Computed values

formula	space group	functional	average plasma frequency [eV]
Rh2GaAl	P4/mmm, #123	r²SCAN, from the Fermi surface	4.95